crystal, space group, functional, lattice constant a [Å], lattice constant c [Å], density [g/cm³], mean distance to the nearest neighbour [Å]
trigonal Mg₂Al₂Se₃Te₂, "P-3m1, no. 164", rev-vdW-DF2, 4.056, 16.55, 4.187, 2.537
hexagonal Pd₂AuZn₆, "P-62m, no. 189", DFT (r2SCAN), 7.387, 2.798, 10.07, 2.625